| crystal | space group | case | measured | functional | remark | result |
|---|---|---|---|---|---|---|
| Y2GaAg | Fm-3m | - | - | DFT-r2SCAN | - | E_f -0.54 eV/atom |
| ordered Zn₀.₂₅Hg₀.₇₅Se | Amm2, #38 | - | - | PET-MAD-S 1.6 (machine-learned potential) | - | atomic volume 27.9 Å³ per atom |
| SrCoO₆I | P312, #149 | - | - | DFT-r2SCAN | doubtful | harmonic mean of the directional hole effective masses 6.931 m_e |
| V₆RhCo | Pm3̄, #200 | - | - | DFT-r2SCAN | - | atomic volume 12.9 Å³ per atom |
| LiVTe₂ | P6₃/mmc, #194 | +2% biaxial strain in the (0001) plane, other dimensions held | - | DFT-r2SCAN | - | calculated E_gap 0.17 eV |
| Pd₂AuZn₆ | P6̄2m, #189 | - | - | r²SCAN+SOC | - | atomic volume 14.7 Å³ per atom |
| LaCu₂InO₄ | P3̄m1, #164 | +1.5% biaxial strain in the (0001) plane | - | DFT-r2SCAN | without LO-TO splitting | highest-frequency Γ mode without LO–TO splitting 707 cm^-1 |
| TiWB | Cmcm, #63 | - | - | PET-MAD-S 1.6 (machine-learned potential) | - | wavenumber of the lowest-lying optical phonon at the Brillouin zone centre (negative if imaginary) 145.8 cm^-1 |
| wurtzite boron phosphide | - | - | BP (zincblende, F-43m): band gap 2.1 eV (300 K) | r²SCAN+D3(BJ) | - | calculated E_gap 1.18 eV |
| ordered Mo₀.₂₅W₀.₇₅ | P2/m, #10 | - | - | DFT-r2SCAN | - | electron-phonon coupling constant λ 0.289; average distance an electron travels between collisions at 300 K 17.05 nm |
| NbWSi | Fmmm, #69 | - | - | DFT-HSE06 | - | atomic volume 15.2 Å³ per atom |
| HfNb₄ | R3̄m, #166 | on the lattice of TiNb4 | - | DFT-PBEsol | without LO-TO splitting | highest-frequency Γ mode without LO–TO splitting 199 cm^-1 |
| Al₂NP | R3m, #160 | at 5 GPa | - | r²SCAN0 | - | atomic volume 14.2 Å³ per atom |
| NiAg₂Sn₂ | P6̄m2, #187 | on the lattice of NiCu2Sn2 | - | PBEsol+DMFT | - | long-time d-shell moment in the paramagnet (maximum over sites) 0.013 Bohr magnetons; max. instantaneous d moment 0.884 Bohr magnetons; ratio of the quasiparticle effective mass to the band mass 1.054 |
| LuHI | R3̄m, #166 | - | - | rVV10 | - | wavenumber of the lowest-lying optical phonon at the Brillouin zone centre (negative if imaginary) 47.55 cm^-1 |
| CdGaAlSSe₃ | P1, #1 | +1% biaxial strain in the (001) plane | - | DFT-PBEsol | without LO-TO splitting | highest-frequency Γ mode without LO–TO splitting 409 cm^-1 |